{"compound": "Si(111) with a single hydrogen atom chemisorbed on each first-layer silicon atom", "system": "etch step (*Si)Si(OH)3 + H2O(g) + H2O(g) → *SiH + H2O(g) + Si(OH)4(g) (H2O breaking the last Si-Si back bond, with a second H2O as the proton's relay; once the site has reacted with 2 H2O), 1.15 nm² surface cell", "method": "RPBE//r2SCAN+rVV10", "remark": "not checked against measurements; may include the relief of strain in an etched pit", "energy of the separated products relative to the separated reactants [eV]": -1.84, "ΔE_rxn from isolated reactants to adsorbed products (before desorption) [eV]": -1.63, "energy required to desorb both gaseous products [eV]": -0.21}
{"compound": "reaction IrH(PF3)4(g) + 5 AlH3(N(CH3)3)(g) → IrAl(s) + 4 AlF3(g) + 5 N(CH3)3(g) + 2 H2(g) + 4 PH3(g)", "method": "RPBE//rev-vdW-DF2", "remark": "this method missed its lab check, putting depositions too far uphill", "E_elec(products) − E_elec(reactants) [eV]": -11.13, "ΔG at 200 °C with each gas at 1 bar [eV]": -17.83, "ΔG at 300 °C with each gas at 1 bar [eV]": -19.15, "ΔG at 400 °C with each gas at 1 bar [eV]": -20.45}
{"compound": "cubic Ge", "space_group": "Fd-3m", "system": "uniaxial strain ⊥ (110), zero transverse strain", "method": "r2SCAN", "strain energy at 18% tensile strain [meV atom⁻¹]": 235.2, "strain energy at 21% tensile strain [meV atom⁻¹]": 299.6, "strain energy at 24% tensile strain [meV atom⁻¹]": 366.1, "strain energy at 27% tensile strain [meV atom⁻¹]": 433.0, "strain energy at 30% tensile strain [meV atom⁻¹]": 498.8}
{"compound": "amorphous GaZnO_x (Ga/Zn = 2/1)", "system": "Ga atom (bonded to 4 O at 1.82 to 1.93 Å), quenched structure 1, no defects", "method": "HSE06 on r2SCAN geometries", "remark": "such values missed their lab check; a learned potential made the glass; the sign means little, as η is near 1", "NQCC C_Q for Ga-71 [MHz]": 23.3}
{"compound": "gaseous SnMe2F2", "system": "name: difluorodimethyltin", "method": "binary-encounter-Bethe (BEB) theory on Hartree-Fock orbitals with an ωB97M-V threshold", "remark": "not checked against measurements", "total electron ionization cross section at 12 eV [Å²]": 0.112, "total electron ionization cross section at 15 eV [Å²]": 0.509, "total electron ionization cross section at 20 eV [Å²]": 2.35, "total electron ionization cross section at 30 eV [Å²]": 5.77, "total electron ionization cross section at 50 eV [Å²]": 9.01, "total electron ionization cross section at 70 eV [Å²]": 10.0}
{"compound": "elementary step MoO2F* → MoO2* + F* on Si-covered Mo(110) with 16.9 preadsorbed Si atoms per nm²", "system": "surface cell area 1.12 nm²", "method": "harmonic transition-state theory on RPBE//rev-vdW-DF2", "remark": "the barrier may be too high, as the path starts above the reactants' lowest state", "log10 of the site-normalized backward rate constant in s⁻¹ at unit coverages, 300 °C": 0.4}
{"compound": "α-cristobalite SiO2(101) with 4.9 single silanols per nm²", "system": "reaction O-H* + Si2H6 → O-SiH2(SiH3)* + H2 (first ligand exchange), 1.63 nm² cell", "method": "r2SCAN+rVV10", "remark": "this method missed its lab check on barriers", "E_act (adsorbed reactants → TS) [eV]": 1.66, "ΔETS (vs. separated reactants) [eV]": 1.30, "reverse barrier height measured from the adsorbed product state [eV]": 2.29, "overall barrier height including desorption, max(Ej − Ei) over all states i and later states j [eV]": 1.66}
{"compound": "InGaZnO4 quenched into the amorphous state at 270 K ps⁻¹", "system": "O atom (bonded to 2 In, 1 Ga and 1 Zn; 2.78 Å from the defect) at an O vacancy holding one H (charge -1; as H on metal; the missing O was bonded to 1 In and 3 Zn; nearest metals In at 1.6 Å, In at 1.8 Å, Zn at 2.0 Å, Zn at 3.6 Å and In at 3.9 Å)", "method": "HSE06 on r2SCAN geometries", "remark": "such values missed their lab check; a learned potential made the glass; metals trap two of the electrons, and in HSE06 such forms are almost never as stable as charge +1; includes a lasting rearrangement of the glass; the sign means little, as η is near 1", "oxygen-17 quadrupolar coupling C_Q [MHz]": -3.49}
{"compound": "bare W(110)", "system": "Al atom (in C2H5Al; bonded to C, and to 4 W of the surface) of reacted AlEt3 (split into C2H5Al (on W) and 2 × C2H5 (on W)), coverage 0.88 per nm²", "method": "r2SCAN+rVV10", "remark": "other products may be lower", "length of the Al–C bond [angstrom]": 1.98, "shortest Al–W bond length to the surface [angstrom]": 2.62, "maximum Al–W bond distance to the substrate [angstrom]": 2.96, "z coordinate relative to the highest non-hydrogen atom of the slab without adsorbate [angstrom]": 2.0}
{"compound": "W_Al at the Σ3 (111)[1-10] STGB in CsCl-type RhAl", "system": "solute concentration at the boundary of 1 atom/0.61 nm²", "method": "r2SCAN", "remark": "not checked against measurements; the fracture surfaces are metastable", "Rice-Wang change in work of separation per solute atom, solute left in its as-cleaved position (negative if embrittling) [eV]": -0.95, "W_sep(segregated) − W_sep(clean), as-cleaved solute position [J/m²]": -0.25, "E_seg^FS (substitutional in bulk RhAl → as-cleaved surface site, negative = bound) [eV]": -1.48}
{"compound": "β-Si3N4(0001) with 6.0 Cl and 6.0 NH per nm² and adsorbed SiCl4", "system": "associative (non-dissociative) adsorption at 0.67 nm⁻²", "method": "HSE06-D3//r2SCAN+rVV10", "remark": "not checked against measurements", "adsorption energy (negative if bound) [eV]": -0.41}
{"compound": "cubic GaP", "space_group": "F-43m", "system": "γ-line for a rigid shift of 1/2[1-10] on the (111) plane, shuffle set, free-electron concentration of 2×10²⁰ cm⁻³", "method": "LDA on r2SCAN geometries", "remark": "not checked against measurements", "unstable stacking fault energy γ_usf with relaxation only normal to the slip plane [mJ/m²]": 1368}